Task: estimate the hybrid DFT (HSE06) result for IrRh<sub>2</sub>Al<sub>3</sub> [P4/mmm, no. 123].
Answer: bulk modulus 231 GPa

Task: estimate the DFT (PBEsol) result for PdAuZn [Cm, no. 8].
Answer: bulk modulus 167 GPa

Q: What does DFT (PBEsol) give for AlGaAsSb [Cc]?
A: The bulk modulus is 61 GPa.

Task: estimate the PET-OMAD-S (machine-learned potential) result for Ca2Au3Ga [Pmm2].
Answer: bulk modulus 62 GPa

Task: estimate the DFT (PBEsol) result for Ca2P2O7 [C2/m].
Answer: bulk modulus 96 GPa

Q: What does hybrid DFT (HSE06) give for CuHf<sub>2</sub>As<sub>3</sub> [P-4m2, no. 115]?
A: The bulk modulus is 123 GPa.

Task: estimate the DFT (PBEsol) result for ScNbO<sub>4</sub> [C2/m, no. 12].
Answer: bulk modulus 165 GPa

Q: What does GFN1-xTB (tight binding) give for BAl3P3As [P3m1]?
A: The bulk modulus is 84 GPa.

Task: estimate the DFT (PBEsol) result for GaAlPBi [P-4m2, no. 115].
Answer: bulk modulus 58 GPa

Q: What does DFT (PBEsol) give for ScNi2Si2 [I4/mmm]?
A: The bulk modulus is 156 GPa.

Task: estimate the MACE-MPA-0 (machine-learned potential) result for NaBa<sub>2</sub>TaO<sub>5</sub> [Immm, no. 71] (remark: doubtful: the cell is unstable against strain in DFT).
Answer: bulk modulus 79 GPa

Q: What does DFT (PBEsol) give for Ni<sub>6</sub>AlAs [P4/mmm, no. 123]?
A: The bulk modulus is 211 GPa.